Simulation summary

ZrN (Fm-3m) (in hydrostatic tension) was studied in DFT (r2SCAN) (remark: past the first instability in r2SCAN), where its lowest phonon frequency (over a small supercell's wavevectors without the translations, negative if imaginary, at 8% mean linear strain) equals -1.27 THz and its lowest phonon frequency (over a small supercell's wavevectors without the translations, negative if imaginary, at 12% mean linear strain) equals -4.77 THz. InAs (F-43m) (in shear on (110) along [1-10], other stresses relaxed) was studied in DFT (r2SCAN), where its lowest phonon frequency (over a small supercell's wavevectors without the translations, negative if imaginary, at 38.5% shear strain) equals 0.56 THz. Within DFT (r2SCAN), NbAl3 (I4/mmm) (D022 structure, in shear on (110) along [1-10], other stresses relaxed) (remark: past the first instability in r2SCAN) is found to have a lowest phonon frequency (over a small supercell's wavevectors without the translations, negative if imaginary, at 19.2% shear strain) of -1.87 THz. WC (P-6m2) (WC-type structure, under a constant hydrostatic pressure of 4 GPa, in tension along [2-1-10], other stresses relaxed, stress and strain counted from the hydrostatic state) was studied in DFT (r2SCAN), where its lowest phonon frequency (over a small supercell's wavevectors without the translations, negative if imaginary, at 20% tensile strain) equals 3.49 THz. Within DFT (r2SCAN), ZrC (Fm-3m) (in shear on (110) along [1-10], other stresses relaxed) is found to have a lowest phonon frequency (over a small supercell's wavevectors without the translations, negative if imaginary, at 7% shear strain) of 4.08 THz and a lowest phonon frequency (over a small supercell's wavevectors without the translations, negative if imaginary, at 10.5% shear strain) of 0.80 THz. Within DFT (r2SCAN), SiC (F-43m) (in shear on (001) along [110], other stresses relaxed) is found to have a lowest phonon frequency (over a small supercell's wavevectors without the translations, negative if imaginary, at 24.5% shear strain) of 7.25 THz. Within DFT (r2SCAN), BAs (F-43m) (in tension along [210], other stresses relaxed) is found to have a lowest phonon frequency (over a small supercell's wavevectors without the translations, negative if imaginary, at 20% tensile strain) of 3.98 THz.